Calculated properties

| Compound | Case | Functional | Minimum Hirshfeld spin population on a terminal H atom bonded to the central V | Maximum integrated Hirshfeld spin density on one terminal H atom directly bound to the central V |
|---|---|---|---|---|
| gaseous V(NtBu)H3⁻ | doublet, anion of: (tert-butylimido)trihydridovanadium | ωB97X-D3(BJ) | 0.00 | 0.01 |